Simulation summary

crystal	symmetry	system	theory	result
KAgF6	R-3m	-	GGA-PBEsol	average volume per atom 15.1 A^3/atom
Hg₂CdS₃ (100) surface	Imm2, orthorhombic	10.4 Å film	MS-B86bl	electron affinity χ 4.52 eV
Hf3MnN	Cmcm	-	HSE	near-Fermi-level density of states (DOS, window half-width ≈ 0.4 eV) 0.513 states/eV per atom
WCr7	R-3m	neutral Cr vacancy (next to 7 Cr and 1 W), 32-atom cell, Cr-rich	MACE-MPA-0 (machine-learned potential)	defect formation energy 3.19 eV